Computed values

Formula & Symmetry & Theory & Re ε$_r$ at 633 nm wavelength & Optical dielectric constant (imaginary part, 633 nm) \\
\hline
RhPtZnAl intermetallic & F$\bar{4}$3m & DFT (r2SCAN) & -1.9 & 15 \\
zirconium nickel germanide Zr$_3$Ni$_2$Ge$_4$ & C2/m & DFT (r2SCAN) & 3.6 & 21 \\
WNi$_5$Zn$_4$ intermetallic & P4/mmm & DFT (r2SCAN) & -6.9 & 19 \\
calcium copper arsenide CaCu$_6$As$_4$ & I4/mmm & DFT (r2SCAN) & -0.27 & 10 \\